DFT results

At the rev-vdW-DF2 level, an ordered monolayer of the phosphonic acid C12H24F3O3P (R-PO(OH)2 → RPO3H* + ½ H2, R = 12,12,12-trifluorododecyl) on bare Ni(111) (3.85 molecules per nm², 1 per cell) (remark: not checked against measurements; uncertain by about 0.2 μB) shows a m_spin(coated FM slab) − m_spin(uncoated FM slab) of 0.2 μB per molecule.